Calculated properties

## Ge(100)-(2×1), with one H on each dimer atom, reaction Ge-H* + SiH2(NEt2)2 → Ge-SiH2(NEt2)* + HNEt2 (ligand exchange on a hydrogen-ended surface), 1.28 nm² cell
rev-vdW-DF2//r2SCAN+rVV10 results
remark: not checked against measurements
adsorption energy before reaction, E(adsorbed) − E(separated): -0.58 eV
reaction energy from separated reactants to separated products: -0.13 eV
reaction energy ΔE, separated reactants → adsorbed products (before desorption): -0.37 eV
product desorption energy: 0.24 eV

## amorphous In-Ga-Zn oxide (In:Ga:Zn = 2:3:1), O atom (bonded to 1 In and 2 Ga; to 2 In and 2 Ga without the defect; 2.19 Å from the defect) at an O vacancy holding two H (charge 0; as two H on metals; the missing O was bonded to 2 In and 2 Ga; nearest metals Ga at 2.2 Å, In at 2.3 Å, In at 2.4 Å, Ga at 2.5 Å and In at 3.4 Å)
LAK on r2SCAN geometries results
remark: such values missed their lab check; a learned potential made the glass
C_Q(¹⁷O): 5.38 MHz

## the product complex of the gas-phase ligand exchange WHCl4 + AlH3 → WH2Cl3 + AlH2Cl, doublet
ωB97M-V//ωB97X-D3(BJ) (ωB97X-V for some structures) results
remark: not checked against measurements; strong spin-orbit coupling is left out
enthalpy relative to the separated reactants at 298 K: -234.5 kJ mol⁻¹

## gas-phase abstraction Sc(Me-amd)Cp2 + H → Sc(CH3NC(CH2)NCH3)Cp2 + H2, Me-amd: N,N'-dimethylacetamidinate
ωB97X-D3(BJ) results
molar activation entropy from infinitely separated reactants along the doublet reaction path at 1 bar and 298 K: -104.7 J/(mol K)
ZPE(TS) − ΣZPE(isolated reactants) for the doublet path: -5.5 kJ mol⁻¹

## interstitial C near the interface of SiO2 on the polar faces of 4H-SiC (model 3), 4.9 Å into the amorphous SiO2 from interface 1, the Si face, (0001), of 4H-SiC against SiO2, bonded to 1 O + 1 Si at charge +2, bonded to 1 O + 2 Si at charge -1
HSE06 results
remark: one site in one model; a metastable level; includes a wider rearrangement of the stack; the defect moves or rebonds away from this site; not converged with the cell's size; its depth differs with its charge; this method missed its lab check; includes rebonding
optical charge-transition level from charge +2 to +1, relative to the 4H-SiC VBM: 2.71 eV
E(q = +1, geometry of q = +2) − E(q = +1, relaxed geometry): 2.13 eV
mass-weighted distortion ΔQ (+2/+1): 21.7 amu^½ Å

## aluminum nitride, defect pair of Ge on the Al site and O on the N site, charge -1, spin 1/2, about C1 symmetry, nucleus: N with 3 Al at 1.82 to 1.84 Å, 2.33 Å from the atom with the most spin
DD-PBE0 on HSE06 geometries results
remark: this charge is never the stable one
¹⁴N isotropic hyperfine coupling constant: 60.3 MHz
dipolar hyperfine coupling T of ¹⁴N (A∥ = A_iso + 2T): 5.68 MHz
¹⁴N nuclear quadrupole coupling constant: 0.68 MHz
site spin magnetisation (Voronoi-cell integration): 0.131 electrons

## In-Zn-O in the amorphous phase (In:Zn at. ratio 5:1), Zn atom (neighbours O at 1.93, 1.98, 1.98 and 2.11 Å; nearest metal Zn at 3.15 Å; 4.17 Å from the defect) at interstitial H (charge 0; as H on metal; nearest metals Zn at 1.8 Å, In at 2.2 Å, In at 2.8 Å, In at 3.0 Å and Zn at 3.1 Å)
HSE06 on r2SCAN geometries results
remark: a learned potential made the glass; the structure isn't a minimum in HSE06; this form is never the stable one in HSE06
s contribution to the local spin moment in the PAW sphere: -0.002 electrons
p-orbital spin population in the atom's PAW sphere: 0.005 electrons
d spin density integrated over the atom's PAW sphere: 0.015 electrons

## monoclinic hafnia [P2₁/c, No. 14], defect pair of W on the Hf site and an O vacancy defect, O site, CN = 4 (Hf), d_avg = 2.20 Å, M = 1 μB (q = +1), 2 μB (q = 0)
r²SCAN results
remark: such barriers missed their lab check, and real ones can be far lower
classical e⁻ capture barrier (CCD curve crossing, q_initial = +1): 0.20 eV
nonradiative electron capture barrier in the Marcus approximation, charge state +1 before capture: 0.18 eV